DFT results

crystal, functional, interface energy [J/m²]
Au2Pb on InAlP2(001), r²SCAN, 0.50
niobium nitride on top of indium phosphide (001), r²SCAN, 1.14
WN on β-Ga2O3(010), r²SCAN, 0.48
Nb6C5 on top of InGaAs2(001), r²SCAN, 1.41
PtPb4 on top of InAlAs2(001), r²SCAN, 0.84
Yb3Si5 on top of Ga2AsP(001), r²SCAN, -0.14
erbium monosulfide on top of zinc oxide (000-1), r²SCAN, -3.36
YCo2 on top of AlGaN2(0001), r²SCAN, -0.22